Within r²SCAN, monoclinic Ca2WCrO6 [P2_1/c, No. 14] is found to have a net magnetic moment μ of 0.40 μB/atom. Within PBE, monoclinic Ta3W2Ru5 [P2/m, No. 10] (at 4 GPa) is found to have an average DOS within approximately ±0.2 eV of the Fermi level of 0.620 states/eV per atom. NbTa2Si6 [C222] (on the lattice of NbV2Si6) was studied in PBEsol, where its average DOS within approximately ±0.2 eV of the Fermi level equals 0.350 states/eV per atom. monoclinic SnGe3Si2N8 [Pm, No. 6] ((001) biaxial strain, ε = +1%) was studied in PBE, where its strain energy equals 1.798 meV/atom and its avg. in-plane stress (+ = tension) equals 2.694 GPa.